r²SCAN+rVV10 run on Na2Fe2Se3S (C2) finished: net magnetic moment μ = 0.00 Bohr magnetons per atom
r2SCAN run on W2Co3Be (Cmcm) finished: maximum local magnetic moment = 1.78 μ_B, magnetic polarization J = 0.93 T, spin polarization ratio at the Fermi energy (absolute value) = 39 %, energy gain of the FM state over the most stable alternative spin configuration = 42.5 meV per magnetic atom
r2SCAN run on ZrCu2Al3 (P6/mmm) finished: net magnetic moment μ = 0.00 Bohr magnetons per atom
r2SCAN run on YbOsPtB2 (C2/c) finished: modulus of rigidity = 52 GPa, E = 142 GPa
r2SCAN run on SrMgMn2O4 (I-42m) finished: maximum local magnetic moment = 3.87 μ_B, magnetic polarization J = 0.00 T, energy gain of the FM state over the most stable alternative spin configuration = -131 meV per magnetic atom
r2SCAN run on Mg2ScTaO6 (R3) finished: crystal density = 5.58 g cm⁻³, E_coh per atom = 6.52 eV/atom
HSE06 run on Ba2LaSbO6 (C2/m) finished: calculated minimum direct band gap = 5.83 eV
r²SCAN+rVV10 run on PdSe4Cl2 (I4mm) finished: crystal density = 4.47 g cm⁻³, ΔE vs. competing phases = 91 meV/atom, E_coh per atom = 2.82 eV/atom